Simulation summary

PET-MAD-S 1.6 (machine-learned potential) gives Cs2Mg2PBi in P4mm a polycrystalline shear modulus in the Voigt-Reuss-Hill approximation of 15.28 GPa, an isotropic Young's modulus in the Voigt–Reuss–Hill (VRH) scheme of 36.06 GPa, an elastic tensor component C11 of 49.87 GPa, an elastic tensor component C12 of 3.38 GPa, an elastic tensor component C13 of 11.10 GPa and an elastic tensor component C33 of 24.02 GPa.